Computed values

Formula, Symmetry, Method, Result
Mn4SnO8, "C2/m, monoclinic", r²SCAN+U shifted to the HSE06 gap, energy at which direct absorption first reaches 1 per micrometre 3.05 eV; theoretical absorption onset energy minus bandgap 0.01 eV; energy at which direct absorption first reaches 10 per micrometre 3.51 eV; direct optical absorption coefficient α at λ = 589 nm 0.00 per μm; η_max of an ideal 0.5 μm thick solar cell (direct transitions only) 3.9 %
Hf3ZrZn8, P3m1, r²SCAN, V_zz at the Zr nucleus 0.66 ×10²¹ V/m²; η_Q(Zr) 0.00; modulus of the zirconium nuclear quadrupole coupling e²Qq/h 2.80 MHz; position of the highest-frequency peak in the zirconium NQR spectrum 0.840 MHz
Rb2YTe3O12, "R-3m, rhombohedral", r²SCAN, formation enthalpy -1.60 eV per atom
SrPb2MnBr8, P2/m, r²SCAN+U+rVV10 shifted to the HSE06 gap, 589 nm refractive index for polarization 31° off the c-axis 2.11; RI at 589 nm (vibration direction 32° from a) 2.13; refractive index n along [010] at λ = 589 nm 2.13